| formula | system | theory | ⁷Li isotropic hyperfine coupling constant [MHz] | lithium-7 axial hyperfine parameter (A∥ − a_iso)/2 [MHz] | ⁷Li quadrupole coupling constant (QCC) [MHz] | net spin within the atom's Voronoi cell [electrons] |
|---|---|---|---|---|---|---|
| wurtzite aluminium nitride | Ge_{Al}–Li_{Al} pair, charge 0, spin 1/2, about Cs symmetry, nucleus: Li with 4 N at 1.94 to 2.33 Å, part of the defect, 2.33 Å from the atom with the most spin | r2SCAN on HSE06 geometries | -7.83 | 2.54 | -0.39 | 0.021 |